Q: What does r²SCAN+rVV10 give for CuTe<sub>2</sub>Br (#14)?
A: The conduction-band effective mass is 0.77 m₀.

Task: estimate the r²SCAN result for CaB<sub>2</sub>C<sub>2</sub> (#140) (remark: without LO-TO splitting).
Answer: highest optical phonon frequency at Γ 1296 cm-1

Q: What does r²SCAN give for ordered Ge<sub>0.5</sub>Si<sub>0.5</sub>O<sub>2</sub> (#82)?
A: The shear modulus μ is 25.4 GPa and the Young's modulus E is 58.6 GPa.

Q: What does r²SCAN give for MgKP (#129)?
A: The Fröhlich polaron coupling constant α<sub>e</sub> of conduction-band electrons is 0.89, the large-polaron binding energy E<sub>p</sub> (electrons) is 30.4 meV, the hole Fröhlich coupling constant α is 2.13, the large hole polaron binding energy is 72.4 meV, the mean longitudinal optical phonon energy ħω_LO is 34 meV and the clamped-ion dielectric constant ε<sub>∞</sub> for polaron modeling is 5.34.

Task: estimate the r²SCAN, of the electrons alone result for Ti<sub>3</sub>Sr<sub>2</sub>Ba<sub>2</sub>GeO<sub>12</sub> (#166).
Answer: refractive index 2.205 and Δn 0.020

Task: estimate the HSE06 result for ordered HgI<sub>0.5</sub>Br<sub>0.5</sub> (#107).
Answer: calculated E<sub>g</sub> (direct) 2.89 eV

Task: estimate the r²SCAN+rVV10 result for delta-Sb<sub>2</sub>Te.
Answer: quasi-static Q<sub>LSPR</sub> (−ε<sub>1</sub>/ε<sub>2</sub>) at 633 nm 0.22 and R at 633 nm 72 %

Task: estimate the DD-r²SCANH with spin-orbit coupling result for SnHgS<sub>3</sub> (#20).
Answer: offset of the lowest direct gap above the band gap computed with DD-r²SCANH 0.00 eV

Q: What does HSE06 give for Mg<sub>8</sub>Ca<sub>13</sub>Te<sub>7</sub>O<sub>42</sub> (#8)?
A: The calculated band-gap energy (incl. SOC) is 4.89 eV.

Task: estimate the r²SCAN+rVV10 result for PbSrI<sub>4</sub> (#26).
Answer: mean atomic volume 41 Å3/atom

Q: What does r²SCAN give for Os<sub>2</sub>LaSiP (#107)?
A: The phonon-limited electrical resistivity at 300 K in the lowest-resistivity direction is 16.46 μΩ-cm, the ratio of the resistivity along the least conductive direction to that along the most conductive is 2.82, the r2SCAN electron-phonon resistivity at 77 K in the Ziman approximation is 4.48 μΩ-cm, the r2SCAN phonon-limited TCR at 300 K is 0.37 % per K, the electron transport lifetime τ<sub>tr</sub> at 300 K (Drude model, r2SCAN) is 10.7 fs and the Drude plasma frequency calculated with r2SCAN is 3.98 eV.

Task: estimate the a learned potential, quasi-harmonic to first order, on a structure that the potential relaxed and DFT didn't result for Zr<sub>3</sub>C<sub>2</sub> (#70).
Answer: linear thermal expansion coefficient α<sub>c</sub> at 300 K calculated with a machine learning interatomic potential 5.0 ppm/K